[HSE12s] niobium monosulfide (NbS) (space group P-6m2, No. 187): calculated band-gap energy = 0.00 eV